Simulation summary

Within DFT-r2SCAN, Ag16Hg7PdGe8S32 (space group P1) is found to have a density of 5.48 g/cm³, an energy above competing phases of 18 meV/atom, a cohesive energy of 3.08 eV/atom and a states at Fermi level of 0.00 per eV per atom.
Within r2SCAN+rVV10, CaZn4O5 (space group Cmc2_1) is found to have a density of 5.02 g/cm³, an energy above competing phases of 61 meV/atom and a cohesive energy of 4.23 eV/atom.
Within DFT-r2SCAN, ErTa3O9 (space group P2_1/m) is found to have a density of 8.93 g/cm³ and an energy above competing phases of 2 meV/atom.
Mg4Zr (space group I4/mmm) was studied in DFT-r2SCAN, where its density equals 2.81 g/cm³, its energy above competing phases equals 16 meV/atom, its cohesive energy equals 2.50 eV/atom and its states at Fermi level equals 0.48 per eV per atom.
Pd8Sn (space group I4/mmm) was studied in DFT-r2SCAN, where its density equals 11.65 g/cm³, its energy above competing phases equals 1 meV/atom, its cohesive energy equals 4.25 eV/atom and its states at Fermi level equals 0.98 per eV per atom.
CuBe2GaS4 (space group I-4) was studied in DFT-r2SCAN, where its density equals 3.55 g/cm³, its energy above competing phases equals 16 meV/atom and its cohesive energy equals 4.22 eV/atom.
Within r2SCAN+rVV10, ScPdSn (space group P-62c) is found to have a density of 7.79 g/cm³, an energy above competing phases of -41 meV/atom, a cohesive energy of 4.95 eV/atom and a states at Fermi level of 0.32 per eV per atom.
Bi3O2F5 (space group Pnma) was studied in DFT-r2SCAN, where its density equals 8.52 g/cm³, its energy above competing phases equals 16 meV/atom and its cohesive energy equals 3.91 eV/atom.
Within r2SCANh, MgGa14N16Po (space group I4/mmm) (no spin) is found to have a density of 7.60 g/cm³.
HfCoPb (space group F-43m) (non-spin-polarized) was studied in DFT-r2SCAN, where its density equals 12.58 g/cm³, its cohesive energy equals 4.68 eV/atom and its states at Fermi level equals 1.566 per eV per atom.
NbMo15 (space group Pm-3m) (non-spin-polarized) was studied in DFT-r2SCAN, where its density equals 10.09 g/cm³, its cohesive energy equals 5.71 eV/atom and its states at Fermi level equals 0.44 per eV per atom.
Hf4N (space group Cmce) was studied in DFT-r2SCAN, where its density equals 13.05 g/cm³, its energy above competing phases equals 4 meV/atom, its cohesive energy equals 6.89 eV/atom and its states at Fermi level equals 0.44 per eV per atom.
Cd3BeTe4 (space group I-42m) was studied in r2SCAN+rVV10, where its density equals 5.69 g/cm³, its energy above competing phases equals 15 meV/atom and its cohesive energy equals 2.71 eV/atom.
MnSi2Se4 (space group R-3m) was studied in r2SCAN+rVV10, where its density equals 4.98 g/cm³, its energy above competing phases equals 204 meV/atom, its cohesive energy equals 3.80 eV/atom and its states at Fermi level equals 0.20 per eV per atom.
Pb2Mn3O8 (space group C2/m) was studied in r2SCAN+U+rVV10, where its density equals 6.96 g/cm³ and its energy above competing phases equals -3 meV/atom.
Tb2PtCu (space group Pmc2_1) was studied in DFT-r2SCAN, where its density equals 10.97 g/cm³, its energy above competing phases equals 6 meV/atom and its states at Fermi level equals 0.60 per eV per atom.